Within DD-PBE0 on HSE06 geometries, Hf$_{\mathrm{Al}}$–N$_{\mathrm{i}}$ in wurtzite aluminium nitride in P6$_3$mc (charge +1, spin 1/2, about C1 symmetry, nucleus: Al with 4 N at 1.86 to 1.93 Å, 2.35 Å from the atom with the most spin) (remark: the isotropic part lacks core polarization) is found to have a ²⁷Al isotropic hyperfine coupling constant of 22.3 MHz and an axial part b of the aluminum-27 hyperfine interaction (A∥ = A$_{iso}$ + 2b) of 4.54 MHz.
Within DD-PBE0 on HSE06 geometries, the Ag$_{\mathrm{Mg}}$ defect in cubic MgO (magnesia) in Fm$\bar{3}$m (charge 0, spin 1/2, about D4h symmetry, nucleus: Ag with 6 O at 2.14 to 2.26 Å, part of the defect and with the most spin) (remark: transition-metal guests' couplings missed their lab check; the orbital term is left out, and may be large) is found to have a ¹⁰⁷Ag isotropic hyperfine parameter A$_{iso}$ of 110 MHz and a (A$_∥$ − A$_{iso}$)/2 for ¹⁰⁷Ag of -38.1 MHz.
Within r²SCAN+rVV10, polar orthorhombic (Pca21) Hf0.5Zr0.5O2 with La on 6.25% of the cation sites and Ta on 6.25% of the cation sites (clamped to the polar phase's (001) plane at 0% biaxial strain, in its own lowest orientation, one quasi-random Hf14Zr14La2Ta2O64 cell) (remark: not checked against measurements) is found to have a shortest pseudocubic lattice parameter of 5.079 Å, a length of the middle pseudocubic axis of 5.099 Å and a longest edge of the pseudocubic cell of 5.272 Å.
Within DFT-PBEsol, N at the Σ9 symmetric tilt boundary with GB plane (114) and tilt axis [1$\bar{1}$0] in bcc W (1 solute atom per 0.85 nm²) (remark: only its sign in r2SCAN was checked against measurements) is found to have a change in ideal work of separation per segregant atom, Rice-Wang thermodynamic model, segregant remaining at its as-fractured site (negative if embrittling) of -0.57 eV.
Within DFT-HSE06, In$_{\mathrm{Si}}$–Se$_{\mathrm{Si}}$ in elemental silicon-I (charge 0, spin 1/2, about C3v symmetry, nucleus: Si with 4 Si at 2.35 to 2.36 Å, 3.86 Å from the atom with the most spin, mean of 3 alike) (remark: probably depends on the cell's size) is found to have a spin density integrated over the atom's Voronoi cell of 0.009 electrons, an atomic s spin population ρ$_s$ (PAW sphere) of 0.001 electrons and a p-orbital spin population in the atom's PAW sphere of 0.001 electrons.
orthorhombic Ag$_3$Sn in Pmmn (D0a with b < c < a, relaxed shear, slip plane (010), shear direction [100]) was studied in RPBE, where its shear component of the Cauchy stress at an imposed shear strain of 1.4% equals 0.35 GPa, its shear component of the Cauchy stress at an imposed shear strain of 3.5% equals 0.87 GPa, its shear component of the Cauchy stress at an imposed shear strain of 7% equals 1.56 GPa, its shear component of the Cauchy stress at an imposed shear strain of 8.8% equals 1.79 GPa, its shear component of the Cauchy stress at an imposed shear strain of 9.6% equals 1.88 GPa and its shear component of the Cauchy stress at an imposed shear strain of 10.5% equals 1.91 GPa.
Within DFT-r2SCAN, a Zn atom (bonded to 5 O and 1 H; to 4 O without the defect; 1.99 Å from the defect) at interstitial H (charge -1; as H on metal; nearest metals In at 1.9 Å, Zn at 2.0 Å, In at 2.2 Å, In at 3.0 Å and In at 3.4 Å) in a-InZnO (In:Zn = 1:1) (remark: such values missed their lab check; a learned potential made the glass; usually not the lowest form at this charge; includes a lasting rearrangement of the glass) is found to have a ⁶⁷Zn NQCC (C_Q) of -19.5 MHz and an electric-field-gradient (EFG) asymmetry η of 0.38.
Within r²SCAN+rVV10//rev-vdW-DF2, atomic H adsorbed on Si-terminated MnP-type RhSi(011) (axes b < a < c) precovered with 4.4 PF3 per nm² (slab area 1.58 × 10⁻¹⁴ cm² per cell) (remark: the same calculation in rev-vdW-DF2 missed its lab check on clean surfaces) is found to have a ΔE$_f$ (vs. H$_2$(g)) of -0.42 eV and a weakening of adsorption relative to the clean surface (positive if weaker) of -0.05 eV.
a Ge dangling bond (backed by three Si) near the interface of SiO2 on relaxed Si0.75Ge0.25(001) (0.5 Å into the Si0.75Ge0.25 from interface 2, total charge +1, reaction: Ge-H + H on an anion → bare Ge + H2) was studied in r²SCAN + harmonic transition-state theory (remark: one path at one site in one model; may include a change elsewhere in the stack; only H's modes are counted; no tunnelling; the same calculation in HSE06 missed its lab check), where its k$_H$/k$_D$ for the forward reaction at 125 °C equals 3.6, its k$_H$/k$_D$ for the forward reaction at 400 °C equals 2.3, its k$_H$/k$_D$ for the reverse reaction at 125 °C equals 2.0 and its k$_H$/k$_D$ for the reverse reaction at 400 °C equals 1.9.
Within PBE0-D3(BJ)/SMD//B3LYP-D4, the aqueous cleavage of the Zr-O bond of Zr(OH)3-OZr(OH)3 (a cluster model of ZrO2) by acid hydrolysis with H3O⁺ (4 further explicit waters, etchant at 1 mol/L, hydrolysis) (remark: this method missed its lab check; the change with temperature is unreliable; the metal has fewer neighbors than in many solids, so may react far more easily than its film; the metal may hold too few waters; ωB97M-V's barriers on metals are below measured ones; forms with a further bridge, which can be much lower, were left out) is found to have a log10 of the reaction rate per bond in 1/s from the Eyring equation at 80 °C with 1 M etchant of 5.8 and a log10 of the reaction rate per bond in 1/s from the Eyring equation at 160 °C with 1 M etchant of 7.1.
Within ωB97M-V/SMD//B3LYP-D4, H2O attack on the Si–Si bond of the silicon model cluster SiH$_3$–SiH$_3$ in aqueous solution (1 additional explicit water molecule(s), neat water, direct mechanism without adduct) (remark: this method missed its lab check) is found to have a Gibbs free energy of activation ΔG‡ at 25 °C for the greatest climb from the reactants or any previously reached minimum of 154.2 kJ mol⁻¹ and a common logarithm of the transition-state theory (TST) rate per bond per second in pure water at 25 °C of -14.2.
An In atom (bonded to 5 O; 3.91 Å from the defect) at interstitial H (charge +1; as a hydroxyl; nearest metals Ga at 2.7 Å, In at 2.7 Å, In at 2.8 Å, In at 2.9 Å and In at 3.0 Å) in non-crystalline In–Ga–Zn oxide with [In]:[Ga]:[Zn] = 4:1:1 was studied in LAK on r²SCAN geometries (remark: such values missed their lab check, which had only other elements; a learned potential made the glass; includes a lasting rearrangement of the glass), where its C_Q (e²qQ/h) of ¹¹⁵In equals -357 MHz.
Within LAK on r²SCAN geometries, an O atom (neighbours Zn at 1.97 Å (which has 3 O), In at 2.16 Å (6 O), In at 2.22 Å (6 O), In at 2.34 Å (4 O); 2.93 Å from the defect) at an O vacancy with one H 4.1 Å away (charge 0; as H on metal; the missing O was bonded to 1 In, 1 Ga and 1 Zn; the metals nearest to the vacant site are In at 2.2 Å, Zn at 2.3 Å, In at 2.5 Å, Zn at 2.5 Å and Zn at 3.2 Å) in melt-quenched amorphous InGaZnO$_4$ (quench rate 3 K/ps) (remark: a learned potential made the glass; the structure isn't a minimum in HSE06; it may ionize in a larger cell; this form is never the stable one in HSE06) is found to have a s contribution to the local spin moment in the PAW sphere of 0.008 electrons and a p-orbital spin population in the atom's PAW sphere of 0.035 electrons.
A C atom (bonded to 3 H and N; one of 4 alike) of intact adsorbed Hf(NEtMe)4 on clean m-ZrO$_2$($\bar{1}$11) (coverage 0.75 × 10¹⁴ cm⁻²) was studied in PBEsol ΔSCF on r²SCAN+rVV10 geometries (remark: not checked against measurements), where its C 1s binding-energy shift relative to gas-phase Hf(NEtMe)4 (C bonded to 3 H and N), averaged over 4 atoms of this kind equals -0.81 eV.
Within PBE0-D3(BJ)/SMD//B3LYP-D4, Ga-O bond breaking by HCl(aq) in Ga$_2$O$_3$ modeled as a GaCl$_2$(H$_2$O)-OGa(OH)$_2$(H$_2$O) cluster (1 M pre-complexed etchant, +3 explicit H2O, new metal-ligand bond forms first) (remark: this method missed its lab check; includes the metal's uptake of water; the metal may hold too few waters; forms with a further bridge, which can be much lower, were left out) is found to have a reactant-complex free energy at 25 °C, referenced to the free reactants of -25.2 kJ mol⁻¹, a Gibbs energy of activation Δ‡G for TS1 measured from the isolated reactants (formation of the Ga-Cl bond, 25 °C) of 4.0 kJ mol⁻¹, a Gibbs free energy of the intermediate (bond intact, new non-water ligand on the metal) relative to the separated reactants at 25 °C of -37.9 kJ mol⁻¹, a Gibbs energy at 25 °C of the second transition state, where the gallium–oxygen bond breaks, referenced to infinitely separated reactants of 4.3 kJ mol⁻¹ and a G(product complex) − G(separated reactants) at 25 °C of -29.1 kJ mol⁻¹.
A C atom (in a molecule with no bond to the surface; bonded to 3 H and C) of intact adsorbed BuPO3H2 on hydroxylated α-Al2O3(0001), with 15.3 bridging OH per nm² (coverage 0.73 per nm²) was studied in HSE06 ΔSCF on r²SCAN+rVV10 geometries (remark: its lab check passed, but had no case like this), where its C 1s binding energy (referenced to the vacuum level of the adsorbate-free surface, calibrated to one measured line) equals 289.84 eV.
V_O defect in the interface region of HfSiO$_4$ on Si(001) (2.9 Å into the amorphous HfSiO4 from interface 2, the lower (001) face of Si against HfSiO4, at a site bonded to 3 Hf, Fermi level at the VBM of Si, against O2 molecules) was studied in HISS (remark: one site in one model; includes a wider rearrangement of the stack; not converged with the cell's size; not checked against measurements), where its formation energy (q = 0) equals 5.11 eV.
Within harmonic transition-state theory on r²SCAN+rVV10//rev-vdW-DF2, the reaction Ru(Me-amd)2(CO)2* → Ru(Me-amd)2(CO)* + CO* on Al-terminated RuAl(100) precovered with 2.5 CH3 per nm² (1.61 nm² cell, Me-amd: N,N'-dimethylacetamidinate) (remark: the same calculation in rev-vdW-DF2 missed its lab check on clean surfaces' barriers; the barrier may be far too high, as the path may not begin at the reactant's lowest pose; the saddle has no imaginary mode on a rigid slab; DFT didn't follow the whole path; may be too fast, as any rise to the separated fragments isn't counted) is found to have a log10 k$_{fwd}$ (s⁻¹) at 200 °C of 0.8, a log10 k$_{fwd}$ (s⁻¹) at 300 °C of 2.8 and a log10 k$_{fwd}$ (s⁻¹) at 400 °C of 4.3.
An In atom (bonded to 6 O; 3.50 Å from the defect) at an O vacancy (charge 0; the missing O was bonded to 2 Ga and 1 Zn; nearest metals Ga at 1.5 Å, Ga at 1.7 Å, Zn at 2.1 Å, Ga at 3.2 Å and In at 3.5 Å) in amorphous In-Ga-Zn oxide (In:Ga:Zn = 10:1:1) was studied in DFT-r2SCAN (remark: not checked against measurements; a learned potential made the glass; it may ionize in a larger cell; with the core hole its sign may differ), where its initial-state In 1s binding energy relative to the average for indium in the defect-free film equals 0.20 eV and its In 1s binding energy shift without final-state effects, relative to the same atom in the absence of the defect equals 0.08 eV.
The ligand transfer Cl* + Hacac → acac* + HCl, which hands acac to a top Ga atom (originally bonded to 3 N and 2 Cl) on GaN(0001) with three Cl for every four top Ga atoms (periodic surface cell, 1.05 nm² in area) was studied in HSE06-D3(BJ)//r²SCAN+rVV10 (remark: r2SCAN+rVV10 missed its lab check on barriers; a higher saddle may lie on the way; includes a rearrangement after desorption; other bonds change too; the polar slab has an unscreened field), where its overall activation barrier including product desorption (maximum energy increase from any state to a subsequent one) equals 0.92 eV.
Within DFT-HSE06, interstitial O near the interface of amorphous Al2O3 on amorphous In3GaZn2O8 (1.5 Å into the amorphous Al2O3 from interface 2, bonded to 2 O at charge +2, bonded to 2 Al + 1 Ga at charge -2) (remark: one site in one model; the defect moves or rebonds away from this site; its depth differs with its charge; this method missed its lab check) is found to have a Fermi level above the amorphous In$_3$GaZn$_2$O$_8$ VBM at which charge states 0 and -2 have equal formation energy of 1.32 eV, a trap level (0/-2) below E$_C$ of a-In$_3$GaZn$_2$O$_8$ of 0.95 eV, a Fermi level above the amorphous Al$_2$O$_3$ VBM at which charge states 0 and -2 have equal formation energy of 1.75 eV and a trap level (0/-2) below E$_C$ of a-Al$_2$O$_3$ of 3.68 eV.
Within DFT-r2SCAN, tetragonal SiO$_2$ (silicon dioxide) in P4$_1$2$_1$2 (α-cristobalite, uniaxial tension along [001], other stresses relaxed) (remark: past the first instability in r2SCAN) is found to have a transverse strain ε_[100] under an applied tensile strain of 5% of 0.8 %, a transverse strain ε_[100] under an applied tensile strain of 7.5% of 1.3 %, a transverse strain ε_[100] under an applied tensile strain of 10% of 1.8 %, a transverse strain ε_[100] under an applied tensile strain of 12.5% of 2.4 %, a transverse strain ε_[100] under an applied tensile strain of 15% of 2.3 % and a transverse strain ε_[100] under an applied tensile strain of 15.6% of 2.1 %.
a single tungsten adatom at an A-type step, with its square microfacet, on Os(0001) was studied in transition-state theory on r²SCAN+rVV10 (remark: this method missed its lab check on barriers; the prefactor is assumed, and may be tenfold off), where its step-down rate per path via exchange with a step-edge atom at 25 °C equals 2.5e-05 s⁻¹, its step-down rate per path via exchange with a step-edge atom at 100 °C equals 0.065 s⁻¹, its step-down rate per path via exchange with a step-edge atom at 250 °C equals 520 s⁻¹ and its step-down rate per path via exchange with a step-edge atom at 400 °C equals 75000 s⁻¹.
Within ωB97M-V/SMD//B3LYP-D4, the aqueous cleavage of the Si-O bond of Si(OH)3-OSO2OH (a cluster model of SiO2 in sulfuric acid) by H3PO4 with H3O⁺ (3 further explicit waters, etchant at 1 mol/L, its parts already together, associative path) (remark: this method missed its lab check) is found to have a reactant-complex free energy at 25 °C, referenced to the free reactants of -12.6 kJ mol⁻¹, a ΔG$_{TS1}$ referenced to the separate reactants (Si–O bond making and H transfer, T = 25 °C) of 28.7 kJ mol⁻¹, a G(first intermediate, adduct) − G(separated reactants) at 25 °C of 16.6 kJ mol⁻¹, a G$_{rel}$ of the 2nd TS (H transfer, 25 °C, reference: reactants at infinite separation) of 16.8 kJ mol⁻¹, a G$_{rel}$ of intermediate 2 (adduct, 25 °C, reference: reactants at infinite separation) of 6.9 kJ mol⁻¹ and a free energy of the third transition state (Si-O bond breaking) with respect to the isolated reactants at 25 °C of 10.3 kJ mol⁻¹.